Calculations on Ba2SiSe3F2 (space group Pnma) with r2SCAN meta-GGA yield a volume of 24.4 Å³ per atom.
With PBEsol with the coupling to phonons, we obtain for Al2 Co1 (space group Fm$\bar{3}$m) a Sommerfeld coefficient γ of 6.62 mJ/(mol K²).